{"formula": "single Mo adatom on the W(211) surface", "xc": "DFT (PBEsol)", "d(ad–W), shortest, most stable site [angstrom]": 2.42, "vertical distance above the outermost atom of the clean surface, at the minimum-energy site [angstrom]": 1.11, "Bader charge in the ground-state adsorption site [e]": -0.10, "magnitude of the adatom's Hirshfeld magnetic moment (spin only) at the lowest-energy site [μ_B]": 0.00}